Computed values

CaCdAsI (Pmm2) / PBE (remark: doubtful) / hole eff. mass (directional harmonic avg.) 1.893 m_0
MgCdZn4O6 (P3m1) / PBE / hole eff. mass (directional harmonic avg.) 0.647 m_0
Mg3SSeTe (Imm2) / LAK (remark: doubtful) / hole eff. mass (directional harmonic avg.) 0.736 m_0
LiLaTa2O7 (I-4m2) / AM05 / hole eff. mass (directional harmonic avg.) 1.484 m_0
Pb2ZrHfO6 (P4mm) / TASK / hole eff. mass (directional harmonic avg.) 0.717 m_0
Ba2ZrTiO6 (P4/mmm), -2.25% equibiaxial strain in (001) / PBE (remark: doubtful) / hole eff. mass (directional harmonic avg.) 1.218 m_0
HfPtS4 (P2/m), -0.75% equibiaxial strain in (100) / rev-vdW-DF2 / hole eff. mass (directional harmonic avg.) 0.655 m_0
Mg2Zn3O5 (R3m) / PBEsol / hole eff. mass (directional harmonic avg.) 0.716 m_0